First-principles data

SrTi2HfO6 (P4/mmm), at 2 GPa; LDA; DOS within ~0.2 eV of E_F 0.433 states/eV per atom
cubic CuIr7 (Fm-3m), biaxially strained by -3% in the (001) plane, cell otherwise fixed; r²SCAN+SOC (remark: doubtful: the average over energy may be far from the value at the Fermi level itself, and can even change the other way); DOS within ~0.2 eV of E_F 1.051 states/eV per atom
monoclinic HfSnS3Se (Cm), ε_[010] = -2.4%, uniaxial; LDA; DOS within ~0.2 eV of E_F 0.161 states/eV per atom
Co2NiCu2Al5 (Cm), on the lattice of Ru2NiCu2Al5; PBEsol; DOS within ~0.2 eV of E_F 0.563 states/eV per atom